DFT results

According to DFT-r2SCAN, Ta5NbSb2 (space group P-4m2) (-2% biaxial strain in the (001) plane) has a calculated bandgap of 0.00 eV.
At the MACE-MPA-0 (machine-learned potential) level, CdMnTe2 (space group R3m, #160) (remark: not the ground state) shows a relative energy vs. the Pmn21 polymorph of 2.03 meV/atom.
At the DFT-PBEsol level, Sc2GaN3 (space group I4/mmm, #139) (using the Sc2InN3 cell parameters) shows a bulk modulus B_0 of 138 GPa.
According to DFT-PBEsol, ordered TiSi0.5Ge0.5 (space group C2/m, #12) (-2.4% (001) biaxial strain) has an average volume per atom of 14.7 Å³/atom.